At the r²SCAN level, O-site N next to Ge-site As in rutile GeO2 (charge 0, Cs symmetry) shows a bond length N-As (at the defect) of 1.784 Å and a net spin moment of 0 μB.